Simulation summary

Formula, Symmetry, Theory, Remark, Mixing energy relative to Ac2O2Se and Lu2O2Se in the P-3m1 structure [meV per atom]
AcLuO2Se, C2/m, SG4, doubtful: it includes the strain energy of another functional's geometry, 58.62